DFT-PBEsol predicts that a neutral vacancy on the sodium sublattice (site 1 of 3) in Na3HgF6 (R3, no. 146) (calculated in a cell of 30 atoms) (remark: doubtful: the average over energy may be far from the value at the Fermi level itself, and can even change the other way) has a density of states N(E) averaged over approximately EF ± 0.4 eV of 0.568 states/eV per atom.

DFT-r2SCAN predicts that arsenic at the silicon position (3-fold site) in Hf3Cu4Si4 (C2/m, no. 12) (on 1 of 12 sublattice sites) has a density of states N(E) averaged over approximately EF ± 0.4 eV of 0.377 states/eV per atom.

DFT-r2SCAN gives hafnium at the palladium position in B2 PdAl (Pm-3m, no. 221) (12.5% Hf substitution) a density of states N(E) averaged over approximately EF ± 0.4 eV of 0.307 states/eV per atom.

DFT-HSE06 predicts that a neutral Nb-on-Hf antisite in HfZr3NbN5 (I4mm) (50-atom cell) (remark: doubtful: the cells may differ in a second way, such as a distortion that only some of them made, so their differences needn't come from the stated change) has a density of states N(E) averaged over approximately EF ± 0.4 eV of 0.270 states/eV per atom.

DFT-PBEsol predicts that La3AlTl3Sn2 (Cm, no. 8) has a density of states N(E) averaged over approximately EF ± 0.4 eV of 0.371 states/eV per atom and a mixing enthalpy with respect to C2/m La3Tl4Sn2 and C2/m La3Al4Sn2 of 26.06 meV per atom.

optB88-vdW predicts that In substituting for Au (next to 10 Au and 2 Sn) in Au5Sn (R32) (1 in 20) (remark: doubtful) has a density of states N(E) averaged over approximately EF ± 0.4 eV of 0.257 states/eV per atom.

DFT-PBEsol gives lead at the aluminum position (site 4 of 4) in ScHf2Al9 (P4/mmm, no. 123) (on 1 of 36 sublattice sites) a density of states N(E) averaged over approximately EF ± 0.4 eV of 0.389 states/eV per atom.

DFT-r2SCAN predicts that Sr2Au3Zn4Al (P-4m2, no. 115) has a density of states N(E) averaged over approximately EF ± 0.4 eV of 0.422 states/eV per atom.